{"formula": "Zr2Nb2CN", "sg": "P4mm", "case": "Hf dopant on a Zr site (next to 1 N), dopant: Hf, 25%", "xc": "PBEsol", "density of states within about 0.4 eV of the Fermi level [states/eV per atom]": 0.687}
{"formula": "Mo3Cr13", "sg": "Amm2", "xc": "r²SCAN", "density of states within about 0.4 eV of the Fermi level [states/eV per atom]": 0.724}
{"formula": "Ag3SF2", "sg": "C2/m", "case": "Se dopant on a S site, 1 out of 5", "xc": "vdW-DF-C09", "density of states within about 0.4 eV of the Fermi level [states/eV per atom]": 0.256}
{"formula": "HfPdSb", "sg": "Pnma", "case": "Cd substituting for Sb, 1 in 8", "xc": "r²SCAN", "density of states within about 0.4 eV of the Fermi level [states/eV per atom]": 0.399}